First-principles data

r2SCAN with HSE06 band edges gives a Sc-for-Si substitution in zinc-blende SiC (chemical potentials referenced to the elemental phases) (remark: not checked against measurements) a defect formation energy E^f for a mid-gap Fermi level of 2.63 eV and a lowest-formation-energy charge state at midgap of -1 e.

rev-vdW-DF2 with HSE06 band edges predicts that interstitial As in trigonal Te (P3121) (with the pure elements as reservoirs) (remark: an unsure finite-size correction; a lower state may be missing; not checked against measurements) has a defect formation energy E^f for a mid-gap Fermi level of 1.56 eV and a lowest-formation-energy charge state at midgap of 1 e.

r2SCAN+rVV10 with HSE06 band edges gives a Zn interstitial in tetragonal SnO (chemical potentials referenced to the elemental phases) (remark: an unsure finite-size correction; a lower state may be missing; not checked against measurements) a defect formation energy E^f for a mid-gap Fermi level of 2.32 eV and a lowest-formation-energy charge state at midgap of 2 e.

hybrid DFT (HSE06) gives interstitial F in ZnInGaO4 (R3m) (with the pure elements as reservoirs) (remark: a lower state may be missing; not checked against measurements) a defect formation energy E^f for a mid-gap Fermi level of 0.28 eV, a lowest-formation-energy charge state at midgap of -1 e, an E_form at the VBM (q = +1) of 0.00 eV, an E_form at the VBM (q = 0) of 0.73 eV and an E_form at the VBM (q = -1) of 1.80 eV.

hybrid DFT (HSE06) gives a Ba-for-Ge substitution in ordered Ge0.25Si0.75 (#115) (atomically ordered alloy, each species in equilibrium with its pure elemental phase) (remark: not checked against measurements) a defect formation energy E^f for a mid-gap Fermi level of 3.54 eV, a lowest-formation-energy charge state at midgap of 0.00 e, an E_form at the VBM (q = 0) of 3.54 eV, an E_form at the VBM (q = -1) of 4.08 eV and an E_form at the VBM (q = -2) of 4.98 eV.

hybrid DFT (HSE06) predicts that a Ta interstitial in rhombohedral Sb2Te3 (chemical potentials referenced to the elemental phases) (remark: an unsure finite-size correction; a lower state may be missing; a hybrid suits this metal reservoir poorly; not checked against measurements) has a defect formation energy E^f for a mid-gap Fermi level of 1.72 eV, a lowest-formation-energy charge state at midgap of 3 e, an E_form at the VBM (q = +3) of 1.07 eV and an E_form at the VBM (q = -1) of 2.16 eV.

hybrid DFT (HSE06) gives a Ca-for-In substitution in InAs (chemical potentials referenced to the elemental phases) (remark: not checked against measurements) a defect formation energy E^f for a mid-gap Fermi level of 0.06 eV, a lowest-formation-energy charge state at midgap of -1 e, an E_form at the VBM (q = 0) of 0.15 eV and an E_form at the VBM (q = -1) of 0.27 eV.

rev-vdW-DF2 with HSE06 band edges gives an O interstitial in Ge (chemical potentials referenced to the elemental phases) (remark: an unsure finite-size correction; a lower state may be missing; not checked against measurements) a defect formation energy E^f for a mid-gap Fermi level of -1.24 eV and a lowest-formation-energy charge state at midgap of 0.00 e.

r2SCAN with HSE06 band edges predicts that interstitial Mo in tetragonal BaTiO3 (P4mm) (with the pure elements as reservoirs) (remark: the perfect host is probably unstable at 0 K; a lower state may be missing; not checked against measurements) has a defect formation energy E^f for a mid-gap Fermi level of 2.14 eV and a lowest-formation-energy charge state at midgap of 5 e.

rev-vdW-DF2 with HSE06 band edges predicts that a Mg-for-Hf substitution in ordered Hf0.5Zr0.5O2 (#65) (chemical potentials referenced to the elemental phases) (remark: not checked against measurements) has a defect formation energy E^f for a mid-gap Fermi level of 3.65 eV and a lowest-formation-energy charge state at midgap of -2 e.

hybrid DFT (HSE06) gives Sb on Al's site in Al7BN8 (Cm) (an ordered alloy, on the 4b site with 4 N neighbours at a mean 1.90 Å, with the pure elements as reservoirs) (remark: not checked against measurements) a defect formation energy E^f for a mid-gap Fermi level of 5.96 eV, a lowest-formation-energy charge state at midgap of 2 e, an E_form at the VBM (q = +2) of 0.91 eV, an E_form at the VBM (q = +1) of 3.67 eV, an E_form at the VBM (q = 0) of 6.45 eV and an E_form at the VBM (q = -2) of 15.29 eV.

rev-vdW-DF2 with HSE06 band edges gives Be on Mg's site in MgO (Fm-3m) (with the pure elements as reservoirs) (remark: not checked against measurements) a defect formation energy E^f for a mid-gap Fermi level of 1.53 eV and a lowest-formation-energy charge state at midgap of 0.00 e.

rev-vdW-DF2 with HSE06 band edges predicts that Ag on Cd's site in wurtzite CdS (P63mc) (with the pure elements as reservoirs) (remark: not checked against measurements) has a defect formation energy E^f for a mid-gap Fermi level of 1.88 eV and a lowest-formation-energy charge state at midgap of -1 e.

rev-vdW-DF2 with HSE06 band edges gives an As interstitial in GaSb (chemical potentials referenced to the elemental phases) (remark: an unsure finite-size correction; a lower state may be missing; not checked against measurements) a defect formation energy E^f for a mid-gap Fermi level of 2.64 eV and a lowest-formation-energy charge state at midgap of 1 e.

r2SCAN with HSE06 band edges predicts that an Y-for-Si substitution in zinc-blende Ge0.5Si0.5 (chemical potentials referenced to the elemental phases) (remark: not converged with the cell's size; not checked against measurements) has a defect formation energy E^f for a mid-gap Fermi level of 1.72 eV and a lowest-formation-energy charge state at midgap of -1 e.

hybrid DFT (HSE06) gives interstitial W in hexagonal La2O3 (P-3m1) (with the pure elements as reservoirs) (remark: a lower state may be missing; a hybrid suits this metal reservoir poorly; not checked against measurements) a defect formation energy E^f for a mid-gap Fermi level of 3.59 eV, a lowest-formation-energy charge state at midgap of 4 e, an E_form at the VBM (q = +4) of -6.96 eV, an E_form at the VBM (q = +2) of -0.95 eV, an E_form at the VBM (q = +1) of 2.49 eV and an E_form at the VBM (q = 0) of 6.59 eV.

r2SCAN with HSE06 band edges predicts that a Mo-for-Al substitution in CuAu-ordered Ga0.5Al0.5As (ordered alloy, at the chemical-potential limit that minimizes the defect formation energy, μ_Mo = -0.36 eV and μ_Al = -0.99 eV referenced to the elements) (remark: not checked against measurements) has a defect formation energy E^f for a mid-gap Fermi level of 2.35 eV.

rev-vdW-DF2 with HSE06 band edges predicts that Mg on Al's site in InAl7N8 (Cm) (an ordered alloy, on the 2a site with 4 N neighbours at a mean 1.91 Å, with the pure elements as reservoirs) (remark: not checked against measurements) has a defect formation energy E^f for a mid-gap Fermi level of 1.85 eV and a lowest-formation-energy charge state at midgap of -1 e.

r2SCAN+rVV10 with HSE06 band edges predicts that a Se-for-S substitution in 2H-WS2 (#194) (chemical potentials referenced to the elemental phases) (remark: not checked against measurements) has a defect formation energy E^f for a mid-gap Fermi level of 0.47 eV and a lowest-formation-energy charge state at midgap of 0.00 e.

hybrid DFT (HSE06) predicts that Sc on Y's site in cubic Y2O3 (Ia-3) (on the 8a site with 6 O neighbours at a mean 2.28 Å, with the pure elements as reservoirs) (remark: a hybrid suits this metal reservoir poorly; not checked against measurements) has a defect formation energy E^f for a mid-gap Fermi level of 0.27 eV, a lowest-formation-energy charge state at midgap of 0.00 e and an E_form at the VBM (q = 0) of 0.27 eV.

r2SCAN+rVV10 with HSE06 band edges predicts that interstitial B in zinc-blende InSb (F-43m) (with the pure elements as reservoirs) (remark: an unsure finite-size correction; a lower state may be missing; not checked against measurements) has a defect formation energy E^f for a mid-gap Fermi level of 3.37 eV and a lowest-formation-energy charge state at midgap of 1 e.

r2SCAN with HSE06 band edges gives a Ru-for-Y substitution in YAG (Al5Y3O12) (chemical potentials referenced to the elemental phases) (remark: not checked against measurements) a defect formation energy E^f for a mid-gap Fermi level of 9.59 eV and a lowest-formation-energy charge state at midgap of 0.00 e.

r2SCAN with HSE06 band edges predicts that a Be-for-Al substitution in ordered Ga0.125Al0.875N (#8) (ordered alloy, Wyckoff position 4b coordinated by 4 N atoms at 1.89 Å on average, using elemental reservoirs) (remark: not checked against measurements) has a defect formation energy E^f for a mid-gap Fermi level of 1.89 eV and a lowest-formation-energy charge state at midgap of -1 e.

rev-vdW-DF2 with HSE06 band edges predicts that interstitial H in YAl3N4 (Cm) (an ordered alloy, with the pure elements as reservoirs) (remark: a lower state may be missing; not checked against measurements) has a defect formation energy E^f for a mid-gap Fermi level of -0.27 eV and a lowest-formation-energy charge state at midgap of 1 e.